{"compound": "Ir₂CaSi", "space_group": "#141", "method": "GAM", "density of states within about 0.4 eV of the Fermi energy [states/eV per atom]": 0.484}
{"compound": "MoIrSi", "space_group": "Pnma", "system": "Al substituting for Si, 1 in 8", "method": "DFT (r2SCAN)", "density of states within about 0.4 eV of the Fermi energy [states/eV per atom]": 0.644}
{"compound": "Cr₃Si₄", "space_group": "#139", "system": "Ga atom occupying a Si lattice site (next to 6 Cr and 4 Si), 1 of 20 replaced", "method": "DFT (PBEsol)", "density of states within about 0.4 eV of the Fermi energy [states/eV per atom]": 0.380}
{"compound": "Pt₂LaMg₂", "space_group": "#10", "method": "optPBE-vdW", "density of states within about 0.4 eV of the Fermi energy [states/eV per atom]": 0.540}
{"compound": "AlZr₂Si₂", "space_group": "#2", "method": "hybrid DFT (HSE06)", "density of states within about 0.4 eV of the Fermi energy [states/eV per atom]": 0.374}
{"compound": "Al₂Ag₃Cu₃", "space_group": "#25", "method": "r2SCAN+rVV10", "density of states within about 0.4 eV of the Fermi energy [states/eV per atom]": 0.283}
{"compound": "CsCl-type ruthenium aluminide", "method": "optB88-vdW", "density of states within about 0.4 eV of the Fermi energy [states/eV per atom]": 0.765}
{"compound": "PbZr₂O₂", "space_group": "#139", "system": "Hf atom occupying a Zr lattice site, dopant: Hf, 10%", "method": "hybrid DFT (HSE06)", "density of states within about 0.4 eV of the Fermi energy [states/eV per atom]": 0.349}
{"compound": "Sn₈Cu₂AuPd₃", "space_group": "#6", "method": "DFT (r2SCAN)", "density of states within about 0.4 eV of the Fermi energy [states/eV per atom]": 0.362, "mixing energy relative to Pd₂CuSn₄ and Au₂CuSn₄ in the R3̄m structure [meV/atom]": -1.672}
{"compound": "Ni₂PtCo", "space_group": "#139", "system": "Cu atom occupying a Co lattice site, 1 of 8 replaced", "method": "optB88-vdW", "density of states within about 0.4 eV of the Fermi energy [states/eV per atom]": 1.365, "degree of spin polarisation around EF [%]": -53.82, "total spin moment ms of the cell [μ_B]": 24.84, "maximum local spin moment [μ_B]": 1.801}
{"compound": "IrLaSb", "space_group": "#157", "system": "neutral Ir vacancy (next to 6 La and 3 Sb), supercell size: 27 atoms", "method": "DFT (r2SCAN)", "density of states within about 0.4 eV of the Fermi energy [states/eV per atom]": 0.458}
{"compound": "NbMoNi2Al4", "space_group": "P-4m2", "method": "vdW-DF-cx", "density of states within about 0.4 eV of the Fermi energy [states/eV per atom]": 0.851}